Calculated properties

According to GGA-PBEsol, the point defect Cd_Zn (site 1 of 4) in ordered Mg0.5Zn0.5Se (Cm, #8) (1/8 substitution) has a substitutional energy of 0.21 eV. According to r2SCAN meta-GGA, the point defect Ti_Ni[0] (next to 12 Ni) in Ni7Ti (Fm-3m, #225) (32-site supercell) has a mean outward NN displacement Δr around the defect of 0.024 Å and a maximum host-atom displacement of 0.024 Å. According to TASK, Li substituting for Fe (next to 8 Fe) in Fe3Al (Fm-3m) (1 in 24) has a density of states N(E) averaged over approximately E_F ± 0.4 eV of 0.668 states/eV per atom, a spin polarization near E_F of -57.33 %, a net spin magnetic moment per cell of 60.68 Bohr magnetons and a largest atomic spin magnetic moment of 2.807 Bohr magnetons. At the HISS level, a sheet of V2CdCl6 (C2/m) (2 layers) (remark: not the ground state) shows an electron affinity of 2.83 eV. According to r2SCAN meta-GGA, TaAs (Pnma) has an atomic volume of 17.8 Å³ per atom. According to HSE06 hybrid DFT, SrMnSi (P4/nmm) (remark: doubtful: it includes the strain energy of another functional's geometry) has a formation energy from the elements of -0.08 eV per atom. According to GGA-PBEsol, the point defect Hg_Au (site 2 of 2) in CuAu3 (Pmmn, #59) (1/24 substitution) has a substitutional energy of 0.14 eV. According to HSE06 hybrid DFT, ordered Cd0.75Zn0.25S0.5Te0.5 (P3m1, #156) has a calculated largest E_g near the Fermi energy of 0.963 eV and a calculated energy of the lowest unoccupied state relative to the highest occupied state of 0.963 eV. At the vdW-DF level, the (100) face of TaVC2 (C2/m, #12) (6.5 Å thick layer) shows a vacuum work function of 3.62 eV. At the HISS level, the (101) surface of Sc3PdGa2 (P4/mmm) (6.3 Å film) shows a vacuum work function of 3.99 eV. According to HSE06 hybrid DFT, Al5Ga3P4As4 (P1) has a density of states N(E) averaged over approximately E_F ± 0.4 eV of 0.217 states/eV per atom. According to GGA-PBEsol, the (001) face of Y2Sc2CSn2 (I4/mmm, #139) (15.5 Å thick layer) (remark: doubtful: the gap is so narrow that the bands may be crossed or inverted) has a calculated minimum direct band gap of 0.046 eV.